First-principles data

crystal; theory; remark; adsorption energy from the free atom (negative if bound) [eV]
single Co adatom on a pseudomorphic Co overlayer one atomic layer thick on Cu(111); RPBE; "the same calculation in r2SCAN+rVV10 missed its lab check on metal adatoms; the added element's arrangement is assumed"; -3.839
lone Cu adatom on 3% biaxially compressed Ru(0001); r2SCAN+rVV10; this method missed its lab check on metal adatoms; -3.581